{"formula": "Na₂HOCl", "sg": "P2₁/m, monoclinic", "xc": "DFT (LDA)", "mean clamped-ion dielectric constant": 2.534, "orientationally averaged refractive index in the long-wavelength limit": 1.592}
{"formula": "Tl₂SBr₂Cl₄", "sg": "I4/mmm, tetragonal", "xc": "DFT-PBEsol", "mean clamped-ion dielectric constant": 5.796, "orientationally averaged refractive index in the long-wavelength limit": 2.408}